Calculated properties

## w-AlN, Hf_Al–H_i center, charge 0, atom: Hf with 1 H at 1.85 Å and 4 N at 2.04 to 2.11 Å, part of the defect
HSE06 ΔSCF on r2SCAN geometries results
remark: such values missed their lab check, which had only other elements; the frozen core may make Hf's shifts 10 to 20% too large
ΔEB(Hf 4f) relative to Hf_Al (q = +1): -0.92 eV

## Al3Sc (Pm-3m), Y_Al center, rich limits from the elemental reference phases or the onset of spontaneous vacancy formation, neglecting secondary compound phases
RPBE on r2SCAN geometries results
remark: not checked against measurements
defect formation energy of dissolved Y, Al-rich chemical potentials, bulk Y reference: 1.65 eV
defect formation energy of dissolved Y, Sc-rich chemical potentials, bulk Y reference: 1.07 eV

## amorphous phase of In-Ga-Zn-O with 1:3:6 cation stoichiometry, Ga atom (with a share of the trapped electrons; neighbours O at 1.86, 1.88 and 1.90 Å; nearest metal Zn at 2.45 Å; 1.64 Å from the defect) at an O vacancy (charge 0; the missing O was bonded to 1 Ga and 3 Zn; nearest metals Zn at 1.5 Å, Ga at 1.6 Å, Zn at 2.0 Å, Zn at 2.7 Å and Zn at 3.5 Å)
r2SCAN results
remark: a learned potential made the glass
change in s-orbital occupation in the atomic sphere relative to the same atom in the defect-free structure: 0.07

## N2H4 on the bare copper (100) surface, 0.99 intact molecules per nm²
rev-vdW-DF2 results
remark: the same calculation in r2SCAN+rVV10 missed its lab check
Ead (negative values indicate attraction to the surface): -1.02 eV